Calculated properties

At the DFT-r2SCAN level, a nearest-neighbor $\mathrm{H_{i}}$–$\mathrm{Mg_{C}}$ pair in C in #227 (charge -1) (remark: such values missed their lab check) shows an initial-state chemical shift of the carbon 1s binding energy for one atom 1.7 Å from the centre of the defect, referenced to the perfect lattice of -3.72 eV, an initial-state chemical shift of the carbon 1s binding energy for one atom 1.8 Å from the centre of the defect, referenced to the perfect lattice of -1.77 eV, a C 1s ΔBE (initial state, defective minus perfect crystal, 2-atom average at 1.9 Å from the defect center) of -3.96 eV, an initial-state chemical shift of the carbon 1s binding energy for one atom 2.5 Å from the centre of the defect, referenced to the perfect lattice of -0.46 eV, an initial-state C 1s binding-energy shift from the perfect crystal (mean over 2 atoms 2.6 Å from the defect's centre, the 4th highest in value of 4 sorts there) of -1.06 eV and a mean initial-state C 1s binding energy shift from the pristine crystal for 2 atoms at 2.6 Å from the defect centre, 3rd highest in value of 4 inequivalent sets there of -0.80 eV.